DFT results

We ran r²SCAN on N_O in anatase (titania) (charge -1, atom: Ti with 1 N at 1.92 Å and 5 O at 1.94 to 2.12 Å, 1.9 Å from the defect) and found that its Bader charge of Ti (ground state) is 2.25 e and its change in the Bader charge of Ti (from the perfect crystal) is -0.08 e.